Calculated properties

Formula, Symmetry, Case, Theory, Remark, Substitutional energy [eV]
Hf3Pd5, #123, "Ni-for-Pd substitution (site 2 of 3), site fraction 1/20", SevenNet-l3i5 (machine-learned potential), -, 0.42
anticotunnite dimagnesium silicide, -, "Ca-for-Mg substitution (13-fold site), site fraction 1/32", AM05, doubtful: it includes the strain energy of another functional's geometry, -0.95
Cd2ZnSeTe2, #8, "Br-for-Se substitution, site fraction 1/6", DFT-HSE06, doubtful: it includes the strain energy of another functional's geometry, 1.48
CoNi3Al4, #12, "Ga-for-Co substitution, site fraction 1/4", DFT-HSE06, doubtful: it includes the strain energy of another functional's geometry, 1.84
Hf4NiSn, #124, "Bi-for-Sn substitution, site fraction 1/4", SevenNet-l3i5 (machine-learned potential), -, 0.78
CdSnGeO4, #26, "Si-for-Ge substitution, site fraction 1/4", DFT-HSE06, doubtful: it includes the strain energy of another functional's geometry, -1.10
Sc2ZrS3, #194, "Mo-for-Zr substitution, site fraction 1/6", DFT-HSE06, -, 3.05
SrRhNiGa2, I-4m2, "Co substituting for Rh, 1 in 5", DFT-PBEsol, -, 1.06
hexagonal tungsten monocarbide, #187, "Au-for-W substitution, site fraction 1/18", DFT-r2SCAN, -, 5.88
InGa4Al3Se8, #156, "Si-for-Al substitution (site 1 of 3), site fraction 1/12", rVV10, -, 2.13
Ag2CuSiS4, #82, "Al-for-Si substitution, site fraction 1/4", DFT-PBEsol, -, -0.15
TiPt2SSe5, #156, "Sb-for-S substitution, site fraction 1/4", MS1, doubtful: it includes the strain energy of another functional's geometry, 0.48
ScZn2Ge, #123, "Si-for-Ge substitution, site fraction 1/8", DFT (LDA), doubtful: it includes the strain energy of another functional's geometry, 0.09
MgScPtCu, #216, "Ni-for-Pt substitution, site fraction 1/8", DFT-r2SCAN, -, 1.92
NbAuAl, #187, "Ge-for-Al substitution, site fraction 1/12", DFT (LDA), doubtful: it includes the strain energy of another functional's geometry, 0.32
MgLaAu4Zn2, #166, "Mn-for-Mg substitution, site fraction 1/4", DFT-HSE06, -, 0.47